| Crystal | Space group | Functional | max. polar LO freq. [cm⁻¹] |
|---|---|---|---|
| Nd₅As₂O₁₀Cl | C2/m | r2SCAN | 767 |
| InAlTe3 | Cc | r²SCAN and r²SCAN+rVV10 | 362 |